Calculations on interstitial carbon impurity at the Σ17 asymmetric grain boundary (1 -5 5)/(-7 -1 1) in body-centred cubic molybdenum, misorientation angle 61.9° (64 sites prescreened with a machine-learned potential, this one at rank 41 from the most stable, 0.71 solute atoms per square nanometre) with r2SCAN meta-GGA (remark: not checked against measurements; may depend on the cell's size) yield a segregation energy, E_seg = E(segregated) − E(most stable site in bulk Mo) of -0.67 eV.